Sr$_3$Mg$_7$Ge$_4$ (space group #12) | r2SCAN | ⟨ε$_2$^inter⟩ (800–2500 nm): 21
Pd$_6$Cu$_2$Ge (space group #12) | r2SCAN | ⟨ε$_2$^inter⟩ (800–2500 nm): 56
CoPdSe$_4$ (space group #10) | r2SCAN+rVV10 | ⟨ε$_2$^inter⟩ (800–2500 nm): 31
Mo$_2$SbSe$_2$ (space group #11) | r2SCAN | ⟨ε$_2$^inter⟩ (800–2500 nm): 11
orthorhombic DyPd2Si (space group Pnma) | r2SCAN | ⟨ε$_2$^inter⟩ (800–2500 nm): 32
Hf$_4$RhCu (space group #123) | r2SCAN | ⟨ε$_2$^inter⟩ (800–2500 nm): 41
LaGaAl (space group Pnma) | r2SCAN | ⟨ε$_2$^inter⟩ (800–2500 nm): 37
TiMoSi$_4$ (space group #12) | r2SCAN | ⟨ε$_2$^inter⟩ (800–2500 nm): 20
YSc$_2$AuO (space group #123) | r2SCAN | ⟨ε$_2$^inter⟩ (800–2500 nm): 22
Zr$_2$RhGa$_3$ (space group #8) | r2SCAN | ⟨ε$_2$^inter⟩ (800–2500 nm): 36
Zr$_3$Zn$_2$Al$_3$ (space group #63) | r2SCAN | ⟨ε$_2$^inter⟩ (800–2500 nm): 36
LaNiP (space group #194) | r2SCAN | ⟨ε$_2$^inter⟩ (800–2500 nm): 18
SrZrP$_2$ (space group #166) | r2SCAN | ⟨ε$_2$^inter⟩ (800–2500 nm): 11
TaSb3S8 (space group R-3m) | r2SCAN+rVV10 | ⟨ε$_2$^inter⟩ (800–2500 nm): 7.5
LuRu4B4 (space group I41/acd) | r2SCAN | ⟨ε$_2$^inter⟩ (800–2500 nm): 29
Sc2MoRu3 (space group Cmmm) | r2SCAN | ⟨ε$_2$^inter⟩ (800–2500 nm): 33